compound & space group & system & method & result \\
\hline
tetragonal Rh2 Ti1 W1 & P4/mmm & - & SCAN & density of electronic states g(E) within roughly 0.4 eV on either side of the Fermi level 0.768 states/eV per atom \\
TaWSe2Te2 & P3m1 & - & PBE+D3(BJ) & density of electronic states g(E) within roughly 0.4 eV on either side of the Fermi level 0.436 states/eV per atom \\
(11-20)-oriented trigonal ordered Mg₀.₅Zn₀.₅O surface & P3m1 & 6.5 Å thick film & DFT (PBE) & CBM depth below vacuum 3.13 eV \\
rhombohedral C1 N2 Ta3 & R32 & neutral C monovacancy (VC), simulation box of 24 atoms & r2SCAN meta-GGA & density of electronic states g(E) within roughly 0.4 eV on either side of the Fermi level 0.343 states/eV per atom \\